ordered Mg0.5Cd0.5Te in Pmn21, No. 31, (110) slab, outermost layer MgCdTe2, subsurface MgCdTe2, from the bulk band edges by HSE06 → ionization potential 6.0 eV
CaTe2O5 in P21/c, No. 14, (100) slab, outermost layer O, subsurface Te by r2SCAN → theoretical gap at face 3.89 eV
beta-Ga2O3 in C2/m, No. 12, Ca incorporated on the Ga sublattice by PBE0 → transition level above valence band (+1/0) 0.83 eV, transition level above valence band (0/-1) 1.15 eV
O1-NiO2 in P-3m1, No. 164, N incorporated on the O sublattice by r2SCAN+rVV10 with HSE06 band edges → transition level above valence band (+1/0) 0.70 eV, transition level below conduction band (+1/0) 1.78 eV, transition level above valence band (0/-1) 1.66 eV, transition level below conduction band (0/-1) 0.83 eV